BaCaGa(101) in P4/nmm, 17.2 Å thick layer by rVV10 -> theoretical band gap 0.00 eV
MgSnSi2O6 in C2/c by HISS -> theoretical band gap 4.64 eV
TiCo2NiSi2(010) in P21/m, 5.4 Å thick layer by HSE -> theoretical band gap 0.00 eV
KO in Cmce by SCAN+rVV10 -> theoretical band gap 2.72 eV
HfZrAg(100) in I4mm, 4.8 Å thick layer by r2SCAN+D3(BJ)-ATM+SOC -> theoretical band gap 0.00 eV
ScMnRuSi2 in I-4m2 by HSE -> theoretical band gap 0.00 eV
Fe2CoPdNi2, (100)-oriented film, thickness ≈ 11 Å, indices referred to the ordered cell, Mn substituted for the outermost Ni by HSE12s -> theoretical band gap 0.00 eV
Pd2Ni3GeSi3(010) in Amm2, 21.5 Å thick layer by HSE -> theoretical band gap 0.00 eV